{"compound": "tungsten Σ3(111) CSL boundary decorated with two atoms of boron", "method": "PBE", "interfacial energy of the grain boundary [J/m^2]": -0.408, "work of separation [J/m^2]": 5.05, "embrittling potency [eV per solute]": -0.569}